Calculated properties

When CaZn3SeTeS2 [Pmm2] is calculated with r²SCAN (remark: doubtful), the harmonic mean of the directional hole effective masses is 0.455 m₀.
When AgGa4AlSe8 [P-42m] is calculated with GGA-PBEsol, the harmonic mean of the directional hole effective masses is 0.787 m₀, the shear modulus (VRH average) is 19.77 GPa, the Young's modulus (Voigt–Reuss–Hill average) is 50.69 GPa, the elastic stiffness constant C11 is 63.24 GPa and the elastic stiffness constant C12 is 40.74 GPa.
When CdB2GeO6 [R-3] is calculated with r²SCAN (remark: doubtful), the harmonic mean of the directional hole effective masses is 1.665 m₀.
When In₅P₂As₂Sb [Cm] is calculated with r²SCAN+D3(BJ)-ATM (remark: doubtful: the gap is so narrow that the bands may be inverted), the harmonic mean of the directional hole effective masses is 0.059 m₀.